First-principles data

Ca₃CoIn₃Sn₂ (P6̄2m), neutral indium-on-calcium antisite defect, 27-atom cell, from the pure elements by PBEsol → formation energy 0.99 eV
ordered In₀.₇₅Ga₀.₂₅Se (R3m), tellurium atom occupying a selenium lattice site (site 3 of 4), 1 in 16 by DD-r2SCANH → calculated widest gap near the Fermi level 1.410 eV, calculated gap between filled and empty levels 1.410 eV
orthorhombic perovskite SrZrO₃ (Pnma), molybdenum atom occupying a zirconium lattice site, 25% Mo by r2SCAN (remark: doubtful: differences from other cells or methods may come from unequal k-meshes, smearings or other settings) → largest spin moment on one atom 1.197 μB
CN (Pnnm), cobalt atom occupying a carbon lattice site, 1 in 16 by LDA → calculated gap between filled and empty levels 0.348 eV
Sc3Pd2Al3Si (P-62m), (10-10) surface, 12.2 Å film by r2SCAN → surface energy 1.61 J/m2
YRh4Ga6 (P-6m2), Pt substituting for Rh (9-fold site), 1 in 12 by rev-vdW-DF2 (remark: doubtful: it includes the strain energy of another functional's geometry) → substitution energy -0.26 eV
ZrTa₂Nb₃ (P4/mmm) by PBEsol → bulk modulus 162 GPa
BaN6 (P21/m) by PET-OMAD-S (machine-learned potential) → formation energy -0.31 eV/atom; vs expt.: formation enthalpy = -22.3 kJ/mol (monoclinic, 298 K)
(010) MnCo₂ surface (Cmcm), 19.0 Å film by MACE-MPA-0 (machine-learned potential) → surface energy 2.24 J/m2
(100) Nb₂Ir₂In surface (P4/mbm), 7.7 Å film by BEEF-vdW → density of states within about 0.2 eV of the Fermi level 0.949 states/eV per atom
(112̄0) RbScTe₂ surface (R3̄m), 10.6 Å film by HSE06 → ionization energy 4.49 eV
Y₈Si₃Te₄Se (R3̄m), neutral yttrium vacancy defect (next to 3 Si and 3 Te), 32-atom cell by r2SCAN → mean outward shift of the defect site's first shell of neighbours -0.028 Å, largest shift of a host atom 0.110 Å
(100) Ba₈Au₂P surface (C2/m), 19.9 Å film by r2SCAN → work function 2.39 eV
Y₆CoNiTe₂ (Pm) by BEEF-vdW (remark: doubtful: it includes the strain energy of another functional's geometry) → formation energy -0.66 eV/atom
MnPdNi₄ (P4mm) by r2SCAN → elastic constant C13 168.6 GPa, elastic constant C33 223.7 GPa, elastic constant C44 115.1 GPa, largest spin moment on one atom 3.887 μB, Poisson's ratio (Hill average) 0.325, longitudinal speed of sound in a polycrystal 5.540 km/s
layered LiNbO₂, nickel atom occupying a lithium lattice site, 1 in 8 by PBEsol → net spin moment of the cell 0.999 μB, largest spin moment on one atom 0.950 μB
Al7P3As4 (R3m), neutral P vacancy (site 1 of 3), 56-atom cell by r2SCAN+rVV10 (remark: doubtful: the moment doesn't fit the electron count, so bands are partly filled on this k-mesh) → net spin moment of the cell 0.778 μB, largest spin moment on one atom 0.075 μB
TiNbV (P4/nmm), neutral vanadium vacancy defect, 24-atom cell by PBEsol → density of states within about 0.4 eV of the Fermi level 1.459 states/eV per atom
AlB2-type YB₂, indium atom occupying an yttrium lattice site, 1 in 8 by r2SCAN → lattice constant a 3.263 Å, lattice constant c 3.884 Å, mean distance from the doped site to its 12 nearest neighbours 2.733 Å, change in volume per atom -1.731 %
(100) BaMg₂O₃ surface (Immm), 5.3 Å film by r2SCAN+D3(BJ) → ionization energy 4.23 eV
Ge3Si2C (I-4m2), neutral Ge vacancy (next to 4 Si), 54-atom cell, from the pure elements by rMS-RPBEl (remark: doubtful: it includes the strain energy of another functional's geometry) → formation energy 1.74 eV
(010) Ti₃VC₂N₂ surface (Cm), 5.9 Å film by r2SCAN → mean distance to the nearest neighbour 1.962 Å, distance between the film's outermost nuclei 4.623 Å, shortest distance between two atoms 1.886 Å
La5IrGa2 (Pbam) by r2SCAN → density of states within about 0.4 eV of the Fermi level 0.982 states/eV per atom
LaPdAuAg (R3m), neutral gold vacancy defect, 32-atom cell by PBEsol → density of states within about 0.4 eV of the Fermi level 0.447 states/eV per atom